DFT results

At the PBE+D3(BJ) level, hexagonal sodium antimonide in P63/mmc, hexagonal (-2% (0001) biaxial strain) shows a directional harmonic mean hole mass ⟨1/mh*⟩⁻¹ of 0.222 m0. At the PET-OMAD-S (machine-learned potential) level, CaMg3O4 in Pm-3m, cubic shows a mixing energy relative to CaO and MgO in the Fm-3m structure of 125.0 meV atom⁻¹. According to optB88-vdW, L12 scandium trialuminide in Pm-3m, cubic has an atomic volume of 17 Å³/atom. According to LDA, Ga2ScN3 in I-4m2, tetragonal (lattice fixed to that of Ga2AlN3) has a directional harmonic mean hole mass ⟨1/mh*⟩⁻¹ of 0.910 m0.